DFT results

| Compound | Space group | Case | Functional | Remark | Isotropic ²⁹Si hyperfine coupling a [MHz] | Axial ²⁹Si hyperfine coupling b (A∥ = a + 2b) [MHz] |
|---|---|---|---|---|---|---|
| 4H-SiC | P63mc | Al on Si's site next to Cl on C's site, 4H polytype, charge +1, spin 1/2, on the hexagonal site of C and the hexagonal site of Si, about Cs symmetry, nucleus: Si with 4 C at 1.88 to 1.90 Å and 1 Si at 2.62 Å, 2.62 Å from the atom with the most spin, mean of 2 alike | PBEsol on HSE06 geometries | the isotropic part lacks core polarization | -27.7 | -1.08 |
| elemental silicon-I | - | (Au_Si + Bi_Si) complex, charge +1, spin 3/2, about C3v symmetry, nucleus: Si with 3 Si at 2.34 Å and 1 Bi at 2.62 Å, 4.41 Å from the atom with the most spin, mean of 3 alike | r2SCAN on HSE06 geometries | the ground state is unsure; the isotropic part lacks core polarization | -3.65 | -2.37 |